Simulation summary

When polar orthorhombic (Pca21) ZrO2 with Ca on 6.25% of the cation sites and Mo on 6.25% of the cation sites (stress-free, one quasi-random Zr28Ca2Mo2O64 cell, uniform polarization reversal with the polar and spacer layers swapping roles) is calculated with DFT-r2SCAN (remark: not checked against measurements), the activation barrier for ferroelectric switching is 17.6 meV per formula unit, the ΔE(reversed − initial), same dopant site occupancy is -3.2 meV per formula unit and the ferroelectric polarization Ps along c, half of the total reversal 2P_s is 49.3 μC cm⁻². We ran DFT (LDA) on HfO2 in the polar orthorhombic Pca2_1 structure with La replacing 3.12% and Y replacing 3.12% of the cations, charge-balanced by vacancies on 1.56% of the O sites (zero stress, single Hf30LaYO63 SQS cell, homogeneous polarization switching with polar and spacer layers interchanged) (remark: not checked against measurements; the band's highest image may be no saddle; another path to the same state is lower) and found that its activation barrier for ferroelectric switching is 133.2 meV per formula unit. We ran DFT-PBEsol on wurtzite-structure AlN with 4.17% of its cation sites occupied by Nd (cell relaxed to zero stress, single Al46Nd2N48 SQS, all units switched together via the layered hexagonal phase) (remark: not checked against measurements) and found that its activation barrier for ferroelectric switching is 211.6 meV per formula unit, its ΔE(reversed − initial), same dopant site occupancy is 0.0 meV per formula unit and its ferroelectric polarization Ps along c, half of the total reversal 2P_s is 130.5 μC cm⁻². When polar o-Hf0.5Zr0.5O2 with 12.5% of the cations replaced by Ti (ε = +2% (biaxial), (001) film, Hf14Zr14Ti4O64 SQS supercell, uniform P reversal, oxygen moving across the cation planes via a Pbcm structure) is calculated with DFT (LDA) (remark: not checked against measurements), the activation barrier for ferroelectric switching is 126.8 meV per formula unit, the ΔE(reversed − initial), same dopant site occupancy is 1.7 meV per formula unit and the ferroelectric polarization Ps along c, half of the total reversal 2P_s is 73.4 μC cm⁻².